First-principles data

According to r2SCAN+U shifted to the HSE06 gap, Li2SrUCl8 (Cmmm) has an a-axis refractive index at 589 nm of 1.69, a refractive index nb at 589 nm of 1.75 and a refractive index along the c axis at 589 nm of 1.72.